Simulation summary

Crystal; Case; Method; Remark; Result
InGaZnO₄ (amorphous); "O atom (neighbours Ga at 1.92 Å (which has 4 O), Zn at 1.97 Å (4 O), In at 2.13 Å (5 O), Zn at 2.25 Å (5 O); 2.48 Å from the defect) at an O vacancy (charge 0; the missing O was bonded to 3 In and 1 Ga; nearest metals Ga at 1.8 Å, In at 2.0 Å, In at 2.3 Å, In at 2.6 Å and Ga at 3.6 Å)"; r²SCAN; "not checked against measurements; a learned potential made the glass; it may ionize in a larger cell; with the core hole its sign may differ"; "initial-state O 1s core-level binding energy shift relative to the O average in the defect-free film 0.62 eV; initial-state contribution to the O 1s binding energy shift, referenced to the same atom with no defect present 0.25 eV"
H atom elimination from GeH₂F₂ upon gas-phase electron capture to leave the GeHF₂⁻ anion; -; PBE0-D3(BJ)//ωB97X-D3(BJ); not checked against measurements; thermodynamic threshold energy at 0 K 0.85 eV
indium zinc oxide (amorphous, 1 In per 1 Zn); "Zn atom (bonded to 4 O; 3.04 Å from the defect) at interstitial H (charge -1; as a hydroxyl; nearest metals In at 2.3 Å, In at 2.7 Å, Zn at 2.8 Å, In at 2.8 Å and Zn at 3.0 Å)"; r²SCAN; "not checked against measurements; a learned potential made the glass; it may ionize in a larger cell; metals trap two of the electrons, and in HSE06 such forms are almost never as stable as charge +1; includes a lasting rearrangement of the glass; without the cell's charged background, about 0.2 eV higher per unit of positive charge; with the core hole its sign may differ"; "initial-state Zn 1s core-level binding energy shift relative to the Zn average in the defect-free film 0.01 eV; initial-state contribution to the Zn 1s binding energy shift, referenced to the same atom with no defect present 0.21 eV"
extra H atom at an interstitial site near the amorphous ZrO₂/amorphous Al₂O₃ interface; site in a-Al₂O₃ at 2.7 Å from interface no. 1, bound to 1 O in the +1 state and to 1 Al in the -1 state, Fermi energy at the a-ZrO₂ valence band edge, vs. H₂ molecules; r²SCAN; "one site in one model; not checked against measurements"; "formation energy (q = +1) -2.53 eV; formation energy (q = 0) 2.38 eV; formation energy (q = -1) 4.21 eV"
F atom elimination from ReO₂F₃ upon gas-phase electron capture to leave the ReO₂F₂⁻ anion; -; B2GP-PLYP-D3(BJ)//ωB97X-D3(BJ); not checked against measurements; thermodynamic threshold energy at 0 K 1.64 eV
gas-phase dissociation MoCl5(NHMe)⁻ → MoCl4(NHMe) + Cl⁻; -; ωB97M-V//ωB97X-D3(BJ); "not checked against measurements; far from the other functionals"; fragmentation energy at 0 K 2.00 eV
isolated neutral Na–Br atom pair; head-on impact, CM-frame energies, lowest electronic state obtained; scalar-relativistic LDA; not checked against measurements; "minimum internuclear distance at a collision energy of 1000 eV 0.4589 Å; minimum internuclear distance at a collision energy of 3000 eV 0.3021 Å"
O vacancy with Mg in place of Hf beside it near the interface of amorphous HfO2 on amorphous InGaZnO4; distance from interface 1 into the amorphous HfO₂: 0.0 Å; HSE; "one site in one model; shallow levels aren't counted; includes a wider rearrangement of the stack"; only stable charge state within the gap of amorphous InGaZnO₄ 0.00 e
anatase titanium dioxide; Crᵢ; r²SCAN; a lower state may be missing; "Cr site-projected magnetic moment inside the PAW augmentation sphere, defect charge +4 1.79 μ_B; Cr site-projected magnetic moment inside the PAW augmentation sphere, defect charge +3 2.46 μ_B; Cr site-projected magnetic moment inside the PAW augmentation sphere, defect charge +2 3.05 μ_B"
amorphous oxide with a metal composition of In:Ga:Zn = 3:1:2; Ga atom (bonded to 5 O at 1.86 to 2.12 Å), defect-free, melt-quenched sample 6; r²SCAN; "such values missed their lab check; a learned potential made the glass; the sign means little, as η is near 1"; "quadrupole interaction constant C_Q of the ⁷¹Ga nucleus 9.4 MHz; quadrupole asymmetry parameter η 0.90"
a-Al₂O₃ with a surface OH coverage of 7.2 per nm²; reaction O-H* + MoCp2H2 → O-MoH(C5H5)2* + H2 (MoCp2H2 = bis(cyclopentadienyl)dihydridomolybdenum), lateral cell area 1.11 nm², under 10 Pa of gas; transition-state theory on optB88-vdW//r2SCAN+rVV10; "r2SCAN+rVV10 missed its lab check on sticking probabilities; one patch of a glass that a learned potential made; the slab has a lower form; with estimated vibrations"; "log10 of the site-normalised net rate (s⁻¹) at 150 °C, parallel reactions not considered -14.6; log10 of the site-normalised net rate (s⁻¹) at 250 °C, parallel reactions not considered -11.5; log10 of the site-normalised net rate (s⁻¹) at 350 °C, parallel reactions not considered -9.7; log10 of the site-normalised net rate (s⁻¹) at 450 °C, parallel reactions not considered -8.5"
SiGe (F-43m) with N on 3.7% of the Ge sites (8.7×10²⁰ cm⁻³); ordered alloy, periodic array of neutral dopants, at the undoped r2SCAN lattice, site symmetry 3m, no spin-orbit coupling; HSE06 on r2SCAN geometries; "not checked against measurements; another form is close in energy, and other methods may prefer it"; "dopant-induced VB edge shift (host-core reference) -0.049 eV; band-unfolding weight of the VBM state 85 %; N share of the VB edge 1.6 %; VBM spin splitting (minority − majority) -0.008 eV; conduction-band shift ΔE_c relative to the undoped crystal, aligned at the host cores -0.066 eV; remaining spectral weight at the bottom of the conduction band 56 %"
isolated neutral Ru–Pt atom pair; head-on impact, CM-frame energies, lowest electronic state obtained; scalar-relativistic CCSD(T); "not checked against measurements; lacks spin-orbit coupling, which matters here"; "minimum internuclear distance at a collision energy of 1 eV 1.830 Å; minimum internuclear distance at a collision energy of 3 eV 1.762 Å; minimum internuclear distance at a collision energy of 10 eV 1.617 Å; minimum internuclear distance at a collision energy of 30 eV 1.424 Å; minimum internuclear distance at a collision energy of 100 eV 1.185 Å"
the reaction NH3* → NH2* + H* on Mo(110) precovered with 1.1 PhEt per nm²; 1.75 nm² cell, PhEt: ethylbenzene; optB88-vdW//rev-vdW-DF2; "the same calculation in rev-vdW-DF2 missed its lab check on clean surfaces' barriers; the clean surface's cell may differ in width"; change in apparent activation energy relative to the clean surface, both measured from the gas phase 0.10 eV
bare (111)-oriented rhodium surface; "N atom (in C8H24N4Ta; bonded to 2 C and Ta; N-C 1.44 Å, N-Ta 2.06 Å) of reacted Ta(NMe2)5 (split into C8H24N4Ta (on Rh) and C2H6N (on Rh)), areal coverage of 1.01 per square nanometer"; RPBE ΔSCF on r2SCAN+rVV10 geometries; "its lab check passed, but had no case like this; other products may be lower; the hole is probably overscreened in this small cell; a charge-transfer final state, so the main line may lie higher"; N 1s binding energy (referenced to the Fermi level, calibrated to one measured line) 397.93 eV
self-trapped holes (a peroxide at charge +2) in amorphous In-Ga-Zn oxide (In:Ga:Zn = 1:3:2); mean over sites at the top of the valence band; HSE; "a learned potential made the glass; not checked against measurements, and a related check on crystals missed"; "transition level ε(+2/0) measured down from the CBM 2.12 eV; transition level ε(+2/0) measured from the VBM 0.71 eV"
Ti(HCl)(NH)Cl adsorbed on N/Ti-terminated TiN(100); -; RPBE//rev-vdW-DF2; the same calculation in rev-vdW-DF2 missed its lab check; formation energy ΔE_f with respect to solid titanium and gaseous HCl, NH₃ and H₂ -1.59 eV
C₂H₄⁺ + Ru(CO)₄ + 2e⁻ fragmentation channel of gas-phase Ru(C₂H₄)(CO)₄ under electron impact; -; PBE0-D3(BJ)//ωB97X-D3(BJ); not checked against measurements; thermodynamic threshold energy at 0 K 11.45 eV
c-indium oxide; Mo_{In}, lowest-energy configuration for each charge state; HSE; "the supercell may bias an open shell's anisotropy; not checked against measurements"; "hydrostatic strain-induced shift in formation energy for charge state q = +2 at ΔV/V = -1.5%, with E_F at the valence band maximum -38 meV; hydrostatic strain-induced shift in formation energy for charge state q = +2 at ΔV/V = +1.5%, with E_F at the valence band maximum 34 meV; E_f(ε) − E_f(0) for charge state q = +2 with E_F at the VBM, biaxial strain ε = -2% in the (001) plane, most favorable orientation -14 meV; E_f(ε) − E_f(0) for charge state q = +2 with E_F at the VBM, biaxial strain ε = +2% in the (001) plane, most favorable orientation 49 meV; change in defect formation energy at -1% strain under uniaxial stress along [110] for charge state +2, most favorable orientation, Fermi level at the VBM -9 meV; change in defect formation energy at +1% strain under uniaxial stress along [110] for charge state +2, most favorable orientation, Fermi level at the VBM -11 meV"
scandium adatom layer on the Al₃Sc(111) surface exposing both aluminum and scandium; lateral cell area: 1.16 nm²; r2SCAN+rVV10//rev-vdW-DF2; "not checked against measurements; lies above a mixture of thinner and denser layers in rev-vdW-DF2"; integral formation energy per adsorbate at 6.9 nm⁻², Sc(s) reference 0.05 eV
HfCl₄ on bare beta-Mo₂N(001); intact molecule, surface coverage 0.69 nm^-2; r2SCAN+rVV10; "this method missed its lab check; the surface is metastable, as it has a lower form"; electronic adsorption energy ΔE_ads, exothermic negative -4.07 eV
4H-silicon carbide; Moᵢ, total spin moment of 2 μB in the +2 charge state and 1 μB in the +1 charge state; HSE; "the spin is unsure; the carrier changes its orbital on the way; such barriers missed their lab check, and real ones can be far lower"; non-radiative hole-capture barrier by Marcus theory, starting from charge state +1 0.28 eV
the gas-phase reaction GaH2Me → GaH2 + Me; -; CCSD(T)//PBE0-D3(BJ); not checked against measurements; DH_298 (bond dissociation enthalpy) 319.3 kJ mol⁻¹
P-doped silica glass (PSG, atomic P/Si = 1/8, Si₃₂P₄O₇₄ supercell); reaction Si-O + HCl → Si-Cl + H-O of one molecule with one Si-O bond, local geometry of one site selected for a low transition state: Si–O 1.63 Å, Si–O–Si 127°, 4 O nearest neighbours at the attacked Si, 2 Si at the leaving O; PBE0-D3(BJ) on r2SCAN+rVV10 geometries; "not checked against measurements; the glass is a bond-switching model"; ΔE(free molecule + empty glass → pre-reaction complex) -0.36 eV